WC-type niobium nitride, (11$\bar{2}$0) surface, thickness t = 4.4 Å | DFT (LDA) | work function: 4.10 eV; vs measured: NbN (phase not stated): work function = 3.92 eV
Ba2N (space group R-3m), (11-20) surface, 3.9 Å film | DFT-PBEsol | work function: 1.83 eV
LaPdGa$_{3}$ intermetallic (space group I$\bar{4}$m2, no. 119), (100) surface, thickness t = 8.5 Å | vdW-DF-cx | work function: 3.81 eV
CuGaAl intermetallic (space group F$\bar{4}$3m, no. 216), (110) surface, thickness t = 10.1 Å | PBE+D4 | work function: 4.52 eV
BiMoN$_{3}$ (bismuth molybdenum nitride) (space group P4mm, no. 99), 2D sheet, layer count 2 | rev-vdW-DF2 (remark: doubtful) | work function: 8.66 eV
copper(II) selenide (CuSe) (space group P4/nmm, no. 129), 2D sheet, 1L | PBE+D3 | work function: 5.49 eV
hexagonal WSi2 (space group P6422), (11-20) surface, 10.0 Å film | DFT-HSE06 | work function: 4.67 eV; vs measured: WSi2 (I4/mmm): work function = 4.62 eV
TaWO4 (space group Cmmm), (010) surface, 7.1 Å film | DFT-PBE | work function: 5.18 eV
FeCoN (iron cobalt nitride) (space group Pmn2$_{1}$, no. 31), (100) surface, thickness t = 7.0 Å | DFT-PBE | work function: 4.62 eV
LiPt$_{2}$Sn intermetallic (space group P6$_{3}$/mmc, no. 194), (10$\bar{1}$0) surface, thickness t = 3.9 Å | DFT-PBE | work function: 4.52 eV
VTaC2 (space group P4/mmm), (110) surface, 4.4 Å film | DFT-PBE | work function: 3.57 eV
HfZrSnSe6 (space group P312), sheet, 3 layers | PBE+D3(BJ) (remark: doubtful) | work function: 5.69 eV